At the PBEsol ΔSCF on r2SCAN+rVV10 geometries level, a Si atom (in ClHSi; bonded to H and Cl, and to O and 2 Ru of the surface) of reacted SiH3Cl (split into ClHSi (on O and Ru) and 2 × H (on Ru)) on Ru(0001)-p(2×2)-O (θ = 1/4, hcp sites) (coverage 0.99 × 10¹⁴ cm⁻²) (remark: its lab check passed, but had no case like this; other products may be lower) shows a Si 2p3/2 binding energy (referenced to the Fermi level, calibrated to one measured line) of 100.33 eV.
At the RPBE//rev-vdW-DF2 level, the reaction H2* + F* → HF* + H* on Mo/Si-terminated tetragonal MoSi2(110) shows an activation barrier with respect to the separately adsorbed reactants of 1.07 eV.